Simulation summary

Pd7B3 (#186) was studied in r2SCAN, where its compression modulus equals 188 GPa.

Within r2SCAN, the (011) surface plane of Zr3NiB3 (#63) (NM calculation) is found to have a work function of 3.61 eV.

Within r2SCAN+rVV10, CdSnSbP (Cc) is found to have a crystal density of 5.42 g/cc, a decomposition energy (negative if stable) of 20 meV per atom and an E_coh of 2.87 eV/atom.

Within HSE06, Ga2SiS (#122) is found to have a magnetization M of 0.00 Bohr magnetons per atom.

VZnAl2 (#123) (NM calculation) was studied in r2SCAN, where its crystal density equals 5.03 g/cc, its E_coh equals 3.54 eV/atom and its D(EF) equals 0.529 per eV per atom.

alpha-GaGeTe was studied in HSE06+D3, where its formation energy from the elements equals -0.27 eV/atom.

A neutral Cd vacancy in Cd2SiO4 (#70) (under cadmium-rich conditions) was studied in r2SCAN, where its formation energy E_f equals 5.94 eV.

LaGaTe2 (#11) was studied in r2SCAN, where its shear modulus of elasticity equals 31 GPa and its Young's modulus E equals 76 GPa.